First-principles data

## ScAgCuSi (space group F-43m, no. 216)
LDA results
average volume per atom: 15 A^3/atom

## YSc3O8 (space group Cm), +1.6% biaxial strain in the (010) plane, other dimensions held
r2SCAN results
strain energy: 7.200 meV/atom
mean biaxial stress (tension positive): 6.263 GPa

## Mg2BC2 (space group I4/mmm)
rev-vdW-DF2 results
electronic density of states near the Fermi level (within about 0.4 eV): 0.197 states/eV per atom
Voigt–Reuss–Hill shear modulus: 46.66 GPa
VRH Young's modulus: 122.3 GPa
highest Gamma-point phonon wavenumber of the calculated cell: 1454 cm⁻¹
Hill-averaged Poisson ratio: 0.310
longitudinal acoustic velocity (polycrystalline average): 8.390 km/s

## RuPSe (space group P21/c), at 12 GPa
r2SCAN results
theoretical direct gap Eg,dir: 1.062 eV